DFT results

r2SCAN predicts that cubic La$_{5}$Ru$_{3}$Ge$_{2}$ (I2$_{1}$3) (remark: metallic, and in good metals electrons carry most of the heat) has a K/μ of 3.25, a compressional wave velocity of 3.77 km/s, a transverse elastic wave velocity v$_{t}$ of 1.76 km/s, an average sound velocity of 1.98 km/s, a θ$_{Debye}$ of 204 K and a glass limit of κ$_{lat}$ of 0.48 W m-1 K-1.
r²SCAN+rVV10 predicts that CuSbSe2 (Pm) has a K/μ of 1.81, a compressional wave velocity of 3.13 km/s, a transverse elastic wave velocity v$_{t}$ of 1.77 km/s, an average sound velocity of 1.96 km/s, a θ$_{Debye}$ of 200 K and a glass limit of κ$_{lat}$ of 0.43 W m-1 K-1.
r²SCAN+rVV10 gives cubic CuV$_{4}$Te$_{8}$ (F$\bar{4}$3m) (remark: metallic, and in good metals electrons carry most of the heat) a K/μ of 2.16, a compressional wave velocity of 3.69 km/s, a transverse elastic wave velocity v$_{t}$ of 1.97 km/s, an average sound velocity of 2.20 km/s, a θ$_{Debye}$ of 224 K and a glass limit of κ$_{lat}$ of 0.50 W m-1 K-1.
r2SCAN predicts that Y2Cu4GaAl3 (P-4m2) (remark: metallic, and in good metals electrons carry most of the heat) has a K/μ of 2.46, a compressional wave velocity of 5.24 km/s, a transverse elastic wave velocity v$_{t}$ of 2.69 km/s, an average sound velocity of 3.02 km/s, a θ$_{Debye}$ of 349 K and a glass limit of κ$_{lat}$ of 0.89 W m-1 K-1.
r²SCAN+rVV10 gives monoclinic GaZr$_{2}$Te$_{4}$ (C2/m) (remark: metallic, and in good metals electrons carry most of the heat) a K/μ of 1.43, a compressional wave velocity of 3.06 km/s, a transverse elastic wave velocity v$_{t}$ of 1.84 km/s, an average sound velocity of 2.04 km/s, a θ$_{Debye}$ of 194 K and a glass limit of κ$_{lat}$ of 0.38 W m-1 K-1.
r2SCAN predicts that tetragonal La$_{2}$Rh$_{3}$IrP$_{4}$ (P$\bar{4}$m2) (remark: metallic, and in good metals electrons carry most of the heat) has a K/μ of 2.16, a compressional wave velocity of 5.52 km/s, a transverse elastic wave velocity v$_{t}$ of 2.95 km/s, an average sound velocity of 3.30 km/s, a θ$_{Debye}$ of 382 K and a glass limit of κ$_{lat}$ of 0.96 W m-1 K-1.
r2SCAN gives NbMnB3 (Cmcm) (remark: metallic, and in good metals electrons carry most of the heat) a K/μ of 1.19, a compressional wave velocity of 9.04 km/s, a transverse elastic wave velocity v$_{t}$ of 5.69 km/s, an average sound velocity of 6.26 km/s, a θ$_{Debye}$ of 897 K and a glass limit of κ$_{lat}$ of 2.6 W m-1 K-1.
r²SCAN+rVV10 gives orthorhombic Sr$_{2}$MgBi$_{2}$ (Cmc2$_{1}$) a K/μ of 1.64, a compressional wave velocity of 3.11 km/s, a transverse elastic wave velocity v$_{t}$ of 1.80 km/s, an average sound velocity of 2.00 km/s, a θ$_{Debye}$ of 182 K and a glass limit of κ$_{lat}$ of 0.35 W m-1 K-1.
r2SCAN gives trigonal La$_{2}$Zn$_{2}$InGa (P3m1) (remark: metallic, and in good metals electrons carry most of the heat) a K/μ of 1.51, a compressional wave velocity of 4.18 km/s, a transverse elastic wave velocity v$_{t}$ of 2.48 km/s, an average sound velocity of 2.75 km/s, a θ$_{Debye}$ of 282 K and a glass limit of κ$_{lat}$ of 0.60 W m-1 K-1.
r2SCAN predicts that orthorhombic PrMnB$_{4}$ (Pbam) (remark: metallic, and in good metals electrons carry most of the heat) has a K/μ of 1.03, a compressional wave velocity of 7.80 km/s, a transverse elastic wave velocity v$_{t}$ of 5.07 km/s, an average sound velocity of 5.56 km/s, a θ$_{Debye}$ of 751 K and a glass limit of κ$_{lat}$ of 2.1 W m-1 K-1.
r2SCAN predicts that CaLaCu4Si2 (P-6m2) (remark: metallic, and in good metals electrons carry most of the heat) has a K/μ of 1.92, a compressional wave velocity of 4.90 km/s, a transverse elastic wave velocity v$_{t}$ of 2.72 km/s, an average sound velocity of 3.03 km/s, a θ$_{Debye}$ of 342 K and a glass limit of κ$_{lat}$ of 0.83 W m-1 K-1.
r2SCAN predicts that orthorhombic PdRhTe (Pnma) (remark: metallic, and in good metals electrons carry most of the heat) has a K/μ of 4.25, a compressional wave velocity of 4.27 km/s, a transverse elastic wave velocity v$_{t}$ of 1.80 km/s, an average sound velocity of 2.04 km/s, a θ$_{Debye}$ of 231 K and a glass limit of κ$_{lat}$ of 0.63 W m-1 K-1.
r2SCAN gives tetragonal TiCrRh$_{6}$ (P4/mmm) (remark: metallic, and in good metals electrons carry most of the heat) a K/μ of 1.72, a compressional wave velocity of 6.32 km/s, a transverse elastic wave velocity v$_{t}$ of 3.62 km/s, an average sound velocity of 4.02 km/s, a θ$_{Debye}$ of 500 K and a glass limit of κ$_{lat}$ of 1.3 W m-1 K-1.
r2SCAN predicts that hP16-WB$_{3}$ (remark: metallic, and in good metals electrons carry most of the heat) has a K/μ of 1.18, a compressional wave velocity of 8.06 km/s, a transverse elastic wave velocity v$_{t}$ of 5.09 km/s, an average sound velocity of 5.60 km/s, a θ$_{Debye}$ of 797 K and a glass limit of κ$_{lat}$ of 2.3 W m-1 K-1.
r²SCAN+rVV10 gives orthorhombic TlCdI$_{3}$ (Pnma) a K/μ of 2.34, a compressional wave velocity of 2.35 km/s, a transverse elastic wave velocity v$_{t}$ of 1.23 km/s, an average sound velocity of 1.37 km/s, a θ$_{Debye}$ of 124 K and a glass limit of κ$_{lat}$ of 0.25 W m-1 K-1.
r2SCAN predicts that Ti3Rh2Pt (Cmmm) (remark: metallic, and in good metals electrons carry most of the heat) has a K/μ of 2.86, a compressional wave velocity of 5.47 km/s, a transverse elastic wave velocity v$_{t}$ of 2.67 km/s, an average sound velocity of 3.00 km/s, a θ$_{Debye}$ of 363 K and a glass limit of κ$_{lat}$ of 0.99 W m-1 K-1.
r2SCAN predicts that monoclinic Co$_{4}$Al$_{13}$ (C2/m) (remark: metallic, and in good metals electrons carry most of the heat) has a K/μ of 1.79, a compressional wave velocity of 7.50 km/s, a transverse elastic wave velocity v$_{t}$ of 4.24 km/s, an average sound velocity of 4.72 km/s, a θ$_{Debye}$ of 583 K and a glass limit of κ$_{lat}$ of 1.5 W m-1 K-1.
r2SCAN predicts that hexagonal HfS (P6$_{3}$/mmc) (remark: metallic, and in good metals electrons carry most of the heat) has a K/μ of 1.63, a compressional wave velocity of 5.29 km/s, a transverse elastic wave velocity v$_{t}$ of 3.07 km/s, an average sound velocity of 3.41 km/s, a θ$_{Debye}$ of 395 K and a glass limit of κ$_{lat}$ of 0.96 W m-1 K-1.
r2SCAN gives hexagonal Zr$_{3}$Pt$_{2}$In$_{3}$ (P$\bar{6}$2m) (remark: metallic, and in good metals electrons carry most of the heat) a K/μ of 2.37, a compressional wave velocity of 4.44 km/s, a transverse elastic wave velocity v$_{t}$ of 2.30 km/s, an average sound velocity of 2.58 km/s, a θ$_{Debye}$ of 280 K and a glass limit of κ$_{lat}$ of 0.67 W m-1 K-1.
r²SCAN+rVV10 gives rhombohedral SrSnTe$_{2}$ (R$\bar{3}$m) a K/μ of 1.69, a compressional wave velocity of 3.63 km/s, a transverse elastic wave velocity v$_{t}$ of 2.09 km/s, an average sound velocity of 2.32 km/s, a θ$_{Debye}$ of 211 K and a glass limit of κ$_{lat}$ of 0.41 W m-1 K-1.
r2SCAN gives monoclinic BeP$_{2}$O$_{6}$ (P2$_{1}$/c) a K/μ of 1.16, a compressional wave velocity of 6.34 km/s, a transverse elastic wave velocity v$_{t}$ of 4.01 km/s, an average sound velocity of 4.41 km/s, a θ$_{Debye}$ of 581 K and a glass limit of κ$_{lat}$ of 1.6 W m-1 K-1.
r²SCAN+rVV10 gives triclinic CuTeSe$_{3}$ (P$\bar{1}$) (remark: metallic, and in good metals electrons carry most of the heat) a K/μ of 2.51, a compressional wave velocity of 2.50 km/s, a transverse elastic wave velocity v$_{t}$ of 1.28 km/s, an average sound velocity of 1.43 km/s, a θ$_{Debye}$ of 142 K and a glass limit of κ$_{lat}$ of 0.31 W m-1 K-1.
r²SCAN+rVV10 gives trigonal Gd$_{2}$SnI$_{2}$ (P$\bar{3}$m1) a K/μ of 1.83, a compressional wave velocity of 2.56 km/s, a transverse elastic wave velocity v$_{t}$ of 1.44 km/s, an average sound velocity of 1.60 km/s, a θ$_{Debye}$ of 144 K and a glass limit of κ$_{lat}$ of 0.28 W m-1 K-1.
r2SCAN gives tetragonal La$_{3}$Zn (P4/mmm) (remark: metallic, and in good metals electrons carry most of the heat) a K/μ of 1.51, a compressional wave velocity of 3.21 km/s, a transverse elastic wave velocity v$_{t}$ of 1.90 km/s, an average sound velocity of 2.11 km/s, a θ$_{Debye}$ of 197 K and a glass limit of κ$_{lat}$ of 0.38 W m-1 K-1.
r²SCAN+U+rVV10 predicts that Ni(SO4)2 (C2/m) has a K/μ of 1.80, a compressional wave velocity of 3.18 km/s, a transverse elastic wave velocity v$_{t}$ of 1.80 km/s, an average sound velocity of 2.00 km/s, a θ$_{Debye}$ of 259 K and a glass limit of κ$_{lat}$ of 0.71 W m-1 K-1.
r2SCAN predicts that TiCoGe2 (Pbam) (remark: metallic, and in good metals electrons carry most of the heat) has a K/μ of 1.79, a compressional wave velocity of 5.96 km/s, a transverse elastic wave velocity v$_{t}$ of 3.37 km/s, an average sound velocity of 3.75 km/s, a θ$_{Debye}$ of 464 K and a glass limit of κ$_{lat}$ of 1.2 W m-1 K-1.
r2SCAN gives rhombohedral Ti$_{5}$CO$_{2}$N$_{2}$ (R$\bar{3}$m) (remark: metallic, and in good metals electrons carry most of the heat) a K/μ of 1.72, a compressional wave velocity of 9.19 km/s, a transverse elastic wave velocity v$_{t}$ of 5.26 km/s, an average sound velocity of 5.84 km/s, a θ$_{Debye}$ of 814 K and a glass limit of κ$_{lat}$ of 2.4 W m-1 K-1.
r2SCAN predicts that tetragonal TiTaIr$_{2}$ (P4/mmm) (remark: metallic, and in good metals electrons carry most of the heat) has a K/μ of 2.46, a compressional wave velocity of 5.04 km/s, a transverse elastic wave velocity v$_{t}$ of 2.59 km/s, an average sound velocity of 2.90 km/s, a θ$_{Debye}$ of 347 K and a glass limit of κ$_{lat}$ of 0.92 W m-1 K-1.
r2SCAN predicts that K4BaU3O12 (Im-3m) has a K/μ of 2.89, a compressional wave velocity of 5.01 km/s, a transverse elastic wave velocity v$_{t}$ of 2.44 km/s, an average sound velocity of 2.74 km/s, a θ$_{Debye}$ of 316 K and a glass limit of κ$_{lat}$ of 0.83 W m-1 K-1.
r²SCAN+rVV10 predicts that Ag3VSe3S (R3m) has a K/μ of 3.05, a compressional wave velocity of 2.70 km/s, a transverse elastic wave velocity v$_{t}$ of 1.29 km/s, an average sound velocity of 1.45 km/s, a θ$_{Debye}$ of 143 K and a glass limit of κ$_{lat}$ of 0.32 W m-1 K-1.
r²SCAN+U predicts that orthorhombic ZnNi$_{4}$O$_{5}$ (Immm) has a K/μ of 2.08, a compressional wave velocity of 7.09 km/s, a transverse elastic wave velocity v$_{t}$ of 3.84 km/s, an average sound velocity of 4.28 km/s, a θ$_{Debye}$ of 607 K and a glass limit of κ$_{lat}$ of 1.9 W m-1 K-1.
r2SCAN predicts that tetragonal Pt$_{4}$Cu (I4/m) (remark: metallic, and in good metals electrons carry most of the heat) has a K/μ of 3.98, a compressional wave velocity of 4.17 km/s, a transverse elastic wave velocity v$_{t}$ of 1.81 km/s, an average sound velocity of 2.04 km/s, a θ$_{Debye}$ of 249 K and a glass limit of κ$_{lat}$ of 0.72 W m-1 K-1.